Computed values

r2SCAN with semicore states predicts that a Zn atom (bonded to 5 O at 1.94 to 2.48 Å) in indium zinc oxide (amorphous, 1 In per 1 Zn) (defect-free, melt-quenched sample 4) (remark: such values missed their lab check; a learned potential made the glass) has a C_Q (e²qQ/h) of ⁶⁷Zn of 17.4 MHz.
LAK on r2SCAN geometries predicts that a Zn atom (neighbours O at 1.93, 2.00 and 2.03 Å; H at 1.66 Å; nearest metal Zn at 2.57 Å; 1.66 Å from the defect) at interstitial H (charge -1; as H on metal; nearest metals Zn at 1.7 Å, Zn at 1.8 Å, Ga at 2.2 Å, Zn at 2.9 Å and Zn at 3.1 Å) in non-crystalline In–Ga–Zn oxide with [In]:[Ga]:[Zn] = 1:1:2 (remark: such values missed their lab check; a learned potential made the glass; usually not the lowest form at this charge; includes a lasting rearrangement of the glass) has a C_Q (e²qQ/h) of ⁶⁷Zn of -18.3 MHz and an EFG asymmetry parameter η of 0.57.
LAK on r2SCAN geometries gives a Zn atom (bonded to 4 O; 3.76 Å from the defect) at interstitial H (charge +1; as a hydroxyl; nearest metals Ga at 2.4 Å, In at 2.7 Å, Ga at 2.8 Å, Zn at 2.9 Å and In at 3.5 Å) in amorphous InGaZnO$_4$ with a low mass density of 5.53 g cm⁻³ (remark: such values missed their lab check; a learned potential made the glass) a C_Q (e²qQ/h) of ⁶⁷Zn of -24.7 MHz.
HSE06 on r2SCAN geometries gives a Zn atom (bonded to 4 O and 1 H; to 5 O without the defect; 2.05 Å from the defect) at an O vacancy holding one H (charge +1; as H on metal; the missing O was bonded to 2 Ga and 2 Zn; nearest metals Ga at 1.8 Å, Ga at 2.3 Å, Zn at 2.3 Å, Zn at 2.5 Å and Zn at 3.2 Å) in amorphous In-Ga-Zn oxide (In:Ga:Zn = 1:3:6) (remark: such values missed their lab check; a learned potential made the glass) a C_Q (e²qQ/h) of ⁶⁷Zn of -23.4 MHz.
LAK on r2SCAN geometries predicts that a Zn atom (bonded to 5 O; 3.81 Å from the defect) at interstitial H (charge +1; as a hydroxyl; nearest metals Zn at 2.5 Å, In at 2.6 Å, In at 2.7 Å, In at 3.1 Å and Ga at 3.2 Å) in non-crystalline In–Ga–Zn oxide with [In]:[Ga]:[Zn] = 5:1:6 (remark: such values missed their lab check; a learned potential made the glass) has a C_Q (e²qQ/h) of ⁶⁷Zn of -27.9 MHz.
r²SCAN gives a Zn atom (bonded to 3 O; to 4 O without the defect; 1.81 Å from the defect) at an O vacancy (charge 0; the missing O was bonded to 1 In and 3 Zn; nearest metals Zn at 1.8 Å, Zn at 1.8 Å, Zn at 1.8 Å, In at 2.2 Å and Zn at 3.1 Å) in indium zinc oxide (amorphous, 1 In per 3 Zn) (remark: such values missed their lab check; a learned potential made the glass; includes a lasting rearrangement of the glass) a C_Q (e²qQ/h) of ⁶⁷Zn of 16.5 MHz and an EFG asymmetry parameter η of 0.60.
LAK on r2SCAN geometries predicts that a Zn atom (bonded to 4 O at 1.96 to 1.99 Å) (the higher in coupling of 2 such) in indium zinc oxide (amorphous, 1 In per 2 Zn) (defect-free, melt-quenched sample 1) (remark: such values missed their lab check; a learned potential made the glass) has a C_Q (e²qQ/h) of ⁶⁷Zn of 18.5 MHz.
r²SCAN gives a Zn atom (bonded to 5 O; to 4 O without the defect; 3.78 Å from the defect) at interstitial H (charge +1; as a hydroxyl; nearest metals Zn at 2.3 Å, Ga at 2.5 Å, Zn at 2.5 Å, In at 2.6 Å and Zn at 2.9 Å) in amorphous In-Ga-Zn oxide (In:Ga:Zn = 1:1:4) (remark: such values missed their lab check; a learned potential made the glass; includes a lasting rearrangement of the glass) a C_Q (e²qQ/h) of ⁶⁷Zn of 18.2 MHz and an EFG asymmetry parameter η of 0.58.